Simulation summary

We ran DFT (PBE) on Mo3CrN4 (P2/m, monoclinic) and found that its mean distance d_avg of the 6 nearest atoms from the Cr site is 2.099 Å.